At the HSE06 level, orthorhombic intermetallic TiMo6 (Fmmm, orthorhombic) shows a calculated bandgap of 0.00 eV.

According to HSE06, rhombohedral intermetallic Ag2CuAl4 (R3m, rhombohedral) (-3% isotropic strain within the (0001) plane) (remark: doubtful) has a strain energy Es of 17.10 meV per atom.

According to LDA (VWN), cubic intermetallic TaRu2In (Fm-3m, cubic) has a calculated bandgap of 0.00 eV.

At the HSE06 level, Ta7Ru (I4/mmm) shows an electronic density of states near the Fermi level (within about 0.2 eV) of 0.674 states/eV per atom, a Voigt–Reuss–Hill shear modulus of 68.55 GPa, an E_Hill of 186.3 GPa, a C11 of 312.4 GPa, a C12 of 183.3 GPa and a C13 of 170.6 GPa.

At the PBEsol level, trigonal Zn5Hg3S5Se3 (P3m1, trigonal) (-0.5% isotropic strain within the (0001) plane) shows a cell volume per atom of 22.5 Å³ per atom.

At the r2SCAN+D3(BJ) level, rhombohedral silver zirconium chloride (Ag2ZrCl6) (R-3, rhombohedral) shows a cell volume per atom of 24.2 Å³ per atom.

According to SCAN, hexagonal Sc2PAs (P63/mmc, hexagonal) has a cell volume per atom of 19.9 Å³ per atom.

At the optB88-vdW level, Y2GaInN4 (Cmmm) (remark: doubtful: it includes the strain energy of another functional's geometry) shows a heat of formation of -1.06 eV/atom.

At the PET-OMat-S+D3(BJ) (machine-learned potential) level, tetragonal mercury magnesium sulfide (HgMg4S5) (I-4, tetragonal) (remark: without LO-TO splitting) shows an ω_max(Γ) of 356 1/cm.

According to PET-OMat-S (machine-learned potential), monoclinic intermetallic Co2Pt2Ni3 (C2/m, monoclinic) (ε_[010] = +2.4%, uniaxial) has a strain energy Es of 3.144 meV per atom and a uniaxial stress (tension positive) of 3.457 GPa.

According to SevenNet-0 (machine-learned potential), tetragonal intermetallic Mg3Sc4Al (P4/mmm, tetragonal) has a Voigt–Reuss–Hill shear modulus of 16.44 GPa, an E_Hill of 44.92 GPa, a C11 of 65.23 GPa, a C12 of 48.85 GPa, a C13 of 52.75 GPa and a C33 of 65.06 GPa.

At the PBEsol level, orthorhombic indium monobromide (Cmcm, orthorhombic) (-3% isotropic strain within the (010) plane) shows a maximum first-shell bond length around bromine of 3.138 angstrom and an out-of-plane strain ε⊥ for the (010) orientation of 2.827 %.

According to HSE06, rhombohedral Zn5Hg2Se2Te5 (R3m, rhombohedral) has a calculated minimum direct energy gap of 0.442 eV.

At the PBEsol level, orthorhombic intermetallic RuCo (Pmma, orthorhombic) (lattice parameters set to RuIr values) shows a calculated bandgap of 0.00 eV.

According to LDA, trigonal intermetallic Ni9AuSn2 (P-3m1, trigonal) has a calculated bandgap of 0.00 eV.

According to r2SCAN, hexagonal intermetallic NbAl2 (P6422, hexagonal) (lattice parameters set to WAl2 values) has a mean NN distance of 2.641 angstrom and an average Nb-site bond length (10 nearest neighbors) of 2.731 angstrom.